Within PET-OMAD-S (machine-learned potential), In2GaAlP3Sb (Cm, monoclinic) (+2% (001) biaxial strain, out-of-plane dimension fixed) is found to have an E(ε) − E(0) of 8.325 meV per atom and an average in-plane normal stress (+ tensile, − compressive) of 2.578 GPa. Within HSE06, SrInFeF6 (P3m1, trigonal) is found to have a wavenumber of the lowest-lying optical phonon at the Brillouin zone centre (negative if imaginary) of -102.5 cm^-1. Within HSE06, TlInCd2F4Cl2 (I4mm) (remark: doubtful: it includes the strain energy of another functional's geometry) is found to have a ΔH_mix relative to TlCdF2Cl (P4mm) and InCdF2Cl (P4mm) of 3.844 meV per atom. Within r2SCAN+SOC, CuGePO (R3m, rhombohedral) is found to have a CBM effective mass of 0.19 m_e. Sr2IrCd (Cm, monoclinic) ((001)-plane biaxial strain: +0.75%) was studied in r²SCAN, where its wavenumber of the lowest-lying optical phonon at the Brillouin zone centre (negative if imaginary) equals 76.42 cm^-1. Within HSE06, Ta3FeRh2 (P4/mmm, tetragonal) is found to have a volume per atom of 15 Å^3/atom. Within r²SCAN, MgCd4Te2S3 (Cm, monoclinic) is found to have a Te–neighbour distance averaged over the 4 closest atoms of 2.798 Å and a S–neighbour distance averaged over the 4 closest atoms of 2.555 Å. Sr2Al3 (Fdd2, orthorhombic) was studied in r2SCAN+D3(BJ)+SOC, where its near-Fermi-level density of states (DOS, window half-width ≈ 0.2 eV) equals 0.556 states/eV per atom. SnHfGe2 (P3m1, trigonal) was studied in r²SCAN, where its wavenumber of the lowest-lying optical phonon at the Brillouin zone centre (negative if imaginary) equals 14.08 cm^-1. Within r²SCAN, MnGa2S3O (P1, triclinic) is found to have a CBM effective mass of 0.25 m_e. Within HSE06+D3(BJ), BiSbAlS4Cl (Cm, monoclinic) is found to have a heat of formation of -0.9 eV/atom. In4PAs2Sb (Pmm2) was studied in PBEsol, where its elastic Debye temperature θ_D equals 234.9 K. TlZnRhI6 (P312, trigonal) was studied in r2SCAN-L, where its heat of formation equals -0.6 eV/atom. Within vdW-DF3-opt1, Ba6SiGeO2 (Imm2, orthorhombic) (P = 2 GPa) is found to have a volume per atom of 29 Å^3/atom. Within r²SCAN, Mn2CoAl (F-43m, cubic) ((110)-plane biaxial strain: +3%) (remark: doubtful: the run may have ended in a false, metastable or unconverged electronic or spin state; without LO-TO splitting) is found to have a highest Γ-point phonon frequency of 340 cm^-1. Within HSE06, NbNi2 (Cmcm, orthorhombic) ((001)-plane biaxial strain: +1.6%) is found to have a volume per atom of 13 Å^3/atom. NbSiP (P4/nmm) was studied in PET-OMAD-S (machine-learned potential), where its volume per atom equals 15 Å^3/atom. Ca2Ag3Ga (Cm, monoclinic) was studied in PBEsol+D3(BJ) (remark: doubtful: it includes the strain energy of another functional's geometry), where its heat of formation equals -0.3 eV/atom. BeZn4S4Se (Imm2, orthorhombic) was studied in PBEsol, where its wavenumber of the lowest-lying optical phonon at the Brillouin zone centre (negative if imaginary) equals 60.98 cm^-1, its orientationally averaged electronic relative permittivity ε_r,∞ equals 6.205, its average lattice thermal conductivity at 300 K equals 14.31 W m⁻¹ K⁻¹, its mean κ_lat of the monoisotopic crystal at T = 300 K equals 14.95 W m⁻¹ K⁻¹ and its static refractive index n(0) averaged over directions equals 2.491. In2Al2AsBi3 (R3m, rhombohedral) was studied in r²SCAN, where its heat of formation equals -0.1 eV/atom. Within PBEsol, NaNbO2 (P63/mmc) (remark: without LO-TO splitting) is found to have a highest Γ-point phonon frequency of 684 cm^-1. CaCu4P2 (R-3m) (-0.5% biaxial strain in the (0001) plane) was studied in HSE06, where its near-Fermi-level density of states (DOS, window half-width ≈ 0.2 eV) equals 0.113 states/eV per atom, its E(ε) − E(0) equals 0.604 meV per atom and its average in-plane normal stress (+ tensile, − compressive) equals -1.264 GPa. Within PBEsol+SOC, BaSr2FeO5 (Immm, orthorhombic) is found to have a near-Fermi-level density of states (DOS, window half-width ≈ 0.4 eV) of 0.348 states/eV per atom and a maximum magnitude of the site-projected orbital moment of 0.091 μB. Within HSE06, BaCuGaSi2 (I-4m2, tetragonal) is found to have a volume per atom of 20 Å^3/atom. Within GFN1-xTB (tight binding), Ge5Si3 (Cm, monoclinic) ((010)-plane biaxial strain: +1%) is found to have a wavenumber of the lowest-lying optical phonon at the Brillouin zone centre (negative if imaginary) of 60.55 cm^-1. ScPtPdIn (F-43m, cubic) ((111)-plane biaxial strain: -2.4%) was studied in r²SCAN, where its volume per atom equals 17 Å^3/atom. Within PBEsol, CdMgSSe (R3m) (+0.75% biaxial strain in the (0001) plane) (remark: doubtful) is found to have an orientationally averaged electronic relative permittivity ε_r,∞ of 5.655 and a static refractive index n(0) averaged over directions of 2.378. Within optPBE-vdW, InGa3P3Sb (P3m1, trigonal) ((11-20)-plane biaxial strain: +1.6%) is found to have a volume per atom of 25 Å^3/atom. Within PBEsol, Sr4ZnCdAs4 (Cm) is found to have a wavenumber of the lowest-lying optical phonon at the Brillouin zone centre (negative if imaginary) of 70.97 cm^-1. Within GFN1-xTB (tight binding), ZB InP ((110)-plane biaxial strain: -2%) is found to have an E(ε) − E(0) of 7.459 meV per atom and an average in-plane normal stress (+ tensile, − compressive) of -2.254 GPa. As measured, unstrained Mn3Rh (phase not stated) has an ordered moment of 3.6 μB (for Mn, 77 K, neutron diffraction). Within optB88-vdW, Mn3Rh (Pm-3m) (+2.25% biaxial strain in the (001) plane) is found to have a near-Fermi-level density of states (DOS, window half-width ≈ 0.2 eV) of 1.533 states/eV per atom, an avg. Fermi velocity v_F of 3.258 10⁵ m/s, a spin polarization around the Fermi energy of 13.42 %, a largest atomic spin magnetic moment of 0.529 μB, an E(ε) − E(0) of 10.42 meV per atom and an average in-plane normal stress (+ tensile, − compressive) of 7.451 GPa. Within PBEsol, half-Heusler TiCoAs is found to have a Hill-averaged Poisson ratio of 0.271, an isotropic aggregate V_P of 6.602 km s⁻¹, a polycrystalline transverse sound velocity of 3.699 km s⁻¹ and an elastic Debye temperature θ_D of 506.8 K.